First-principles data

When the (11-20) surface of Li4Mg2AuGa (space group R3m) (6.9 Å film) is calculated with SevenNet-l3i5 (machine-learned potential), the surface energy per unit area is 0.51 J m-2. We ran SCAN on the (110) surface of cubic GaSb (12.8 Å film) (remark: doubtful: it includes the strain energy of another functional's geometry) and found that its surface energy per unit area is 0.59 J m-2. When the (010) surface of Cd2SSe (space group Pmc2_1) (7.3 Å film) is calculated with PBEsol, the surface energy per unit area is 0.31 J m-2. We ran PET-OMat-S (machine-learned potential) on the (0001) surface of α-quartz SiO2 (5.5 Å film) and found that its surface energy per unit area is 2.23 J m-2. Experiment gives SiO2 (quartz, P3121) a mean surface energy of 0.78 J/m² (powder). We ran RPBE on the (11-20) surface of HgZnSe2 (space group P3m1) (4.1 Å film) (remark: doubtful: it includes the strain energy of another functional's geometry) and found that its surface energy per unit area is 0.08 J m-2. When the (110) surface of AlTaO4 (space group C2/m) (3.6 Å film) is calculated with LDA (remark: doubtful: it includes the strain energy of another functional's geometry), the surface energy per unit area is 1.03 J m-2. When the (10-10) surface of HfZr (space group R-3m) (5.5 Å film) is calculated with PBE, the surface energy per unit area is 1.57 J m-2. When the (010) surface of monoclinic KO3Cl (space group P2_1/m) (8.4 Å film) is calculated with MACE-MPA-0 (machine-learned potential), the surface energy per unit area is 0.30 J m-2. When the (100) surface of rutile GeO2 (space group P4_2/mnm) (11.2 Å film) is calculated with PBE, the surface energy per unit area is 0.80 J m-2. We ran LDA on the (001) surface of TiCr2Si6 (space group C222) (12.7 Å film) (remark: doubtful: it includes the strain energy of another functional's geometry) and found that its surface energy per unit area is 2.35 J m-2. When the (100) surface of Nb2C (space group Pnma) (10.9 Å film) is calculated with PBEsol, the surface energy per unit area is 3.45 J m-2. When the (10-10) surface of Ti3CN2 (space group P-3m1) (7.8 Å film) is calculated with PBEsol, the surface energy per unit area is 3.35 J m-2.